Compound, Space group, Theory, Remark, net magnetization [Bohr magnetons per atom]
triclinic Cu2Cs2Sb2Se5, "P-1, no. 2", r²SCAN+rVV10, -, 0.00
monoclinic Zn2MgSe3, "Cc, no. 9", r²SCAN+rVV10, -, 0.00
orthorhombic LiNaTe, "Pnma, no. 62", r²SCAN, -, 0.00
Mn7Fe, Fm-3m, r²SCAN, -, 1.37
orthorhombic BaH2O, "Pnma, no. 62", r²SCAN, -, 0.00
Mg2ZnAl3, R-3m, r²SCAN, -, 0.00
tetragonal FeTi5Sb2, "I4/mcm, no. 140", r²SCAN, the magnetic order is undecided, 0.31
monoclinic Bi2O5S, "Pc, no. 7", r²SCAN, -, 0.00
trigonal Al2MgSi2, "P-3m1, no. 164", r²SCAN, -, 0.00
monoclinic V4Cr3MnO16, "P2/m, no. 10", r²SCAN+U, -, 0.04
orthorhombic NbBiO4, "Pnna, no. 52", HSE, -, 0.00
breithauptite (NiSb), -, r²SCAN, -, 0.00